Simulation summary

r2SCAN run on CoCuPd2 in P-6m2 finished: K0 = 175 GPa
r²SCAN+U run on CrMnO6V in P-1 finished: K0 = 95 GPa
r2SCAN run on LaOSe in P21/c finished: K0 = 81 GPa
r²SCAN+U run on BaCuO2Tl in Pnma finished: K0 = 29 GPa